Calculated properties

crystal & space group & system & method & C_Q(⁶⁹Ga) [MHz] & site spin magnetisation (Voronoi-cell integration) [electrons] \\
\hline
wurtzite GaN & P63mc & (Mn(Ga)–Mg(Ga)) defect complex, charge 0, spin 3/2, about Cs symmetry, nucleus: Ga with 4 N at 1.93 to 2.01 Å, 3.18 Å from the atom with the most spin & PBEsol on HSE06 geometries & 17.9 & 0.006 \\